Within PET-OMat-S (machine-learned potential), AlTaO4 [Pbcn] (+2% uniaxial strain along [010], other dimensions held) is found to have an energy relative to the unstrained cell of 4.905 meV/atom and a uniaxial stress, positive in tension of 7.491 GPa. Within MEAM (force field), MnFe2Ni9 [P4/mmm] (+2.25% biaxial strain in the (001) plane) is found to have an energy relative to the unstrained cell of 8.678 meV/atom and a mean in-plane stress, positive in tension of 5.301 GPa. Within DFT-PBEsol, SnGeSi2O8 [Pm] (-1.5% biaxial strain in the (100) plane) is found to have an energy relative to the unstrained cell of 5.917 meV/atom and a mean in-plane stress, positive in tension of -6.400 GPa. Within LAK, GaInPSb [R3m] (+1.6% uniaxial strain along [0001], other dimensions held) is found to have an energy relative to the unstrained cell of 2.519 meV/atom and a uniaxial stress, positive in tension of 1.763 GPa. ScSi2TaO8 [I-4m2] (+1.5% biaxial strain in the (110) plane, other dimensions held) was studied in DFT-PBEsol, where its energy relative to the unstrained cell equals 7.675 meV/atom and its mean in-plane stress, positive in tension equals 7.909 GPa. antimony telluride [R-3m] (+1.5% biaxial strain in the (0001) plane) was studied in PET-MAD-S 1.6+D3(BJ) (machine-learned potential), where its energy relative to the unstrained cell equals 2.588 meV/atom and its mean in-plane stress, positive in tension equals 0.824 GPa. Within rigid-ion Morse (force field), BaSrTi2O6 [Amm2] (+2% biaxial strain in the (001) plane) (remark: doubtful) is found to have an energy relative to the unstrained cell of 10.36 meV/atom and a mean in-plane stress, positive in tension of 6.464 GPa. niobium phosphide [I4_1md] (+1% biaxial strain in the (001) plane, other dimensions held) was studied in DFT-PBEsol, where its energy relative to the unstrained cell equals 4.403 meV/atom and its mean in-plane stress, positive in tension equals 4.869 GPa.